DFT results

Task: estimate the PBEsol result for AlCu2Ba in R-3m, #166 (+0.75% uniaxial strain along [0001]).
Answer: lowest optical phonon at the zone centre (negative if imaginary) 55.41 cm⁻¹